Simulation summary

r2SCAN+rVV10 on rescaled rev-vdW-DF2 geometries run on substitutional Ge on one Si site 1.4 Å below the Si-terminated NiSi2(111) surface (remark: the same calculation in rev-vdW-DF2 missed its lab check on pure metals) finished: Ge-for-Si substitution energy vs. solid germanium and silicon = 0.63 eV, segregation energy ΔE_seg referenced to a like site 4.6 Å beneath the surface (negative values favour this site) = 0.10 eV
r2SCAN+rVV10 run on vacancy-compensated Zn-doped Pca2₁ Hf0.5Zr0.5O2, Zn on 6.25% of cation sites and vacancies on 3.12% of O sites, stress-free, one quasi-random Hf15Zr15Zn2O62 cell, single domain, axis 1 the long one and 3 along the polarization as counted from fluorite (remark: not checked against measurements) finished: C11 = 348 GPa, C22 = 378 GPa, C33 = 389 GPa, C23 = 131 GPa, C13 = 110 GPa, C12 = 141 GPa
transition-state theory on rev-vdW-DF2//r2SCAN+rVV10 run on amorphous SiO2 with 4.1 OH per nm², reaction O-H* + MoF6 → O-MoF5* + HF at a full inhibitor layer of bis(dimethylamino)dimethylsilane (bound by SiMe2(NMe2)2 + H* → SiC4H12N* + C2H7N; 2.1 per nm²), 1.45 nm² cell, gas at 10 Pa (remark: not checked against measurements; one patch of a glass that a learned potential made; the slab has a lower form; with estimated vibrations) finished: log10(r_net / s⁻¹) per site at 250 °C, competing reactions neglected = -8.8, log10(r_net / s⁻¹) per site at 400 °C, competing reactions neglected = -7.0, log10(r_net / s⁻¹) per site at 550 °C, competing reactions neglected = -5.8
rev-vdW-DF2//r2SCAN+rVV10 run on β-Si3N4(0001) surface with 6.0 NH2 and 6.0 NH groups per nm², etch step (*N)2(*NH)Si(NH2) + HCl(g) → (*N)(*NH)SiCl(NH2) + *NH (HCl breaking the Si-N back bond (to *N)), 1.50 nm² cell (remark: not checked against measurements) finished: energy of reaction, separated reactants to product = 0.57 eV